First-principles data

* pristine W(110), bis(tert-butylimido)bis(dimethylamido)molybdenum adsorbed on a full inhibitor layer of acetylacetone (enol) (bound by Hacac → C5H7O2* + ½ H2; 2.7 per nm²), less one molecule per cell,, lateral cell area 1.48 nm², under 10 Pa of gas: transition-state theory on r2SCAN+rVV10 (remark: not checked against measurements; the inhibitors move aside, over an unknown barrier; with estimated vibrations) log10 of the equilibrium fractional coverage by the intact molecule at 250 °C, ignoring reactions -10.2
* Si(100)-(2×1):H with one H per dimer atom, (1-ethyl-1,4-cyclohexadiene)(ethylbenzene)ruthenium adsorbed, lateral cell area 1.18 nm², under 10 Pa of gas: transition-state theory on rev-vdW-DF2//r2SCAN+rVV10 (remark: not checked against measurements) log10 of the equilibrium fractional coverage by the intact molecule at 250 °C, ignoring reactions -9.3
* SiOCH model surface of methylated a-SiO₂ (2.8 Si-CH₃/nm², 1.4 OH/nm²), pentakis(dimethylamido)tantalum adsorbed on a full inhibitor layer of (dimethylamino)trimethylsilane (bound by SiMe3(NMe2) + H* → SiC3H9* + C2H7N; 0.7 per nm²), lateral cell area 1.45 nm², under 10 Pa of gas: transition-state theory on HSE06-D3(BJ)//r2SCAN+rVV10 (remark: not checked against measurements; one patch of a glass that a learned potential made; the slab may have a lower form; with estimated vibrations) log10 of the equilibrium fractional coverage by the intact molecule at 250 °C, ignoring reactions -8.0
* pristine Ru(0001), tricarbonyl(2,3-dimethylbutadiene)ruthenium adsorbed, lateral cell area 1.01 nm², under 10 Pa of gas: transition-state theory on rev-vdW-DF2//r2SCAN+rVV10 (remark: this method missed its lab check on desorption) log10 of the equilibrium fractional coverage by the intact molecule at 250 °C, ignoring reactions 0.0
* β-Si₃N₄(0001) with 6.0 OH/nm² and 6.0 NH/nm², bis(2,4-dimethylpentadienyl)ruthenium adsorbed, lateral cell area 1.50 nm², under 10 Pa of gas: transition-state theory on optB88-vdW//r2SCAN+rVV10 (remark: not checked against measurements; the slab has a lower form) log10 of the equilibrium fractional coverage by the intact molecule at 250 °C, ignoring reactions -4.9
* a-Al₂O₃ (7.2 OH/nm²), tetrakis(dimethylamido)molybdenum adsorbed on a full inhibitor layer of aniline (bound by aniline + OH* → C6H6N* + H2O; 4.5 per nm²), lateral cell area 1.11 nm², under 10 Pa of gas: transition-state theory on HSE06-D3(BJ)//r2SCAN+rVV10 (remark: not checked against measurements; one patch of a glass that a learned potential made; the slab has a lower form; with estimated vibrations) log10 of the equilibrium fractional coverage by the intact molecule at 250 °C, ignoring reactions -8.8
* a-HfO₂ (6.7 OH/nm²), tetrakis(dimethylamido)hafnium adsorbed on a full inhibitor layer of bis(dimethylamino)dimethylsilane (bound by SiMe2(NMe2)2 + H* → SiC4H12N* + C2H7N; 1.7 per nm²), less one molecule per cell,, lateral cell area 1.19 nm², under 10 Pa of gas: transition-state theory on rev-vdW-DF2//r2SCAN+rVV10 (remark: not checked against measurements; one patch of a glass that a learned potential made; with estimated vibrations) log10 of the equilibrium fractional coverage by the intact molecule at 250 °C, ignoring reactions -4.3
* bare TiN(100) surface, dichlorobis(cyclopentadienyl)hafnium adsorbed, lateral cell area 1.16 nm², under 10 Pa of gas: transition-state theory on r2SCAN+rVV10 (remark: not checked against measurements) log10 of the equilibrium fractional coverage by the intact molecule at 250 °C, ignoring reactions -1.3
* pristine Cu(111), HfI4 adsorbed on a full inhibitor layer of acetylacetone (enol) (bound by Hacac → C5H7O2* + ½ H2; 2.7 per nm²), lateral cell area 1.48 nm², under 10 Pa of gas: transition-state theory on optB88-vdW//r2SCAN+rVV10 (remark: not checked against measurements; it binds more strongly between the inhibitors; with estimated vibrations) log10 of the equilibrium fractional coverage by the intact molecule at 250 °C, ignoring reactions -8.8
* pristine Co(0001), bis(cyclopentadienyl)dihydridomolybdenum adsorbed, lateral cell area 0.84 nm², under 10 Pa of gas: transition-state theory on rev-vdW-DF2//r2SCAN+rVV10 (remark: this method missed its lab check on desorption; crowded by its periodic images; the adsorbed molecule has a nearly broken bond) log10 of the equilibrium fractional coverage by the intact molecule at 250 °C, ignoring reactions 0.0
* hydroxylated (1̄11) surface of monoclinic ZrO₂, with 4.5 bridging OH groups per nm², H2O adsorbed on a full inhibitor layer of (dimethylamino)trimethylsilane (bound by SiMe3(NMe2) + H* → SiC3H9* + C2H7N; 3.0 per nm²), lateral cell area 1.33 nm², under 10 Pa of gas: transition-state theory on ωB97M-V//r2SCAN+rVV10 (remark: r2SCAN+rVV10 missed its lab check on layers' densities and losses) log10 of the equilibrium fractional coverage by the intact molecule at 250 °C, ignoring reactions -3.9
* amorphous MoO₃, OH coverage 4.1 nm⁻² (native MoOx model), trimethoxy(propyl)silane adsorbed, lateral cell area 1.46 nm², under 10 Pa of gas: transition-state theory on r2SCAN+rVV10 (remark: not checked against measurements; one patch of a glass that a learned potential made) log10 of the equilibrium fractional coverage by the intact molecule at 250 °C, ignoring reactions -5.7
* a-Ta₂O₅ (4.7 OH/nm²), (benzene)(1,3-cyclohexadiene)ruthenium adsorbed, lateral cell area 1.27 nm², under 10 Pa of gas: transition-state theory on r2SCAN+rVV10 (remark: not checked against measurements; one patch of a glass that a learned potential made; the slab has a lower form) log10 of the equilibrium fractional coverage by the intact molecule at 250 °C, ignoring reactions -3.2
* pristine Mo(110), MoO2Cl2 adsorbed on a full inhibitor layer of hexamethyldisilazane (bound by SiMe3(NHSiMe3) → SiC3H10N* + SiC3H9*; 1.3 per nm²), lateral cell area 1.54 nm², under 10 Pa of gas: transition-state theory on r2SCAN+rVV10 (remark: not checked against measurements; the adsorbed precursor is ionized, so this holds only at about one per cell; with estimated vibrations) log10 of the equilibrium fractional coverage by the intact molecule at 400 °C, ignoring reactions -8.8
* clean TiSi₂(001) with the C54 structure, bis(tert-butylimido)bis(dimethylamido)molybdenum adsorbed, lateral cell area 1.57 nm², under 10 Pa of gas: transition-state theory on rev-vdW-DF2//r2SCAN+rVV10 (remark: not checked against measurements; includes a rearrangement of the surface; the adsorbed molecule has a nearly broken bond; the slab has a lower form) log10 of the equilibrium fractional coverage by the intact molecule at 250 °C, ignoring reactions 0.0
* W native oxide, modeled as a-WO₃ with 4.1 OH/nm², tetrakis(dimethylamido)hafnium adsorbed on a full inhibitor layer of acetic acid (bound by AcOH + OH* → C2H3O2* + H2O; 3.4 per nm²), less one molecule per cell,, lateral cell area 1.46 nm², under 10 Pa of gas: transition-state theory on optB88-vdW//r2SCAN+rVV10 (remark: not checked against measurements; one patch of a glass that a learned potential made; with estimated vibrations) log10 of the equilibrium fractional coverage by the intact molecule at 250 °C, ignoring reactions -2.9